Simulation summary

DyMg2Cr3S8 in R-3m by r²SCAN+rVV10 => shear modulus 31 GPa, Young's modulus 81 GPa
Hf24GaGe15 in Imm2 by DFT (r2SCAN) => shear modulus 91 GPa, Young's modulus 225 GPa
Mg2Cr3O8 in P63mc by r²SCAN+U => shear modulus 72 GPa, Young's modulus 187 GPa
CaMgSb2 in Pnma by r²SCAN+rVV10 => shear modulus 29 GPa, Young's modulus 70 GPa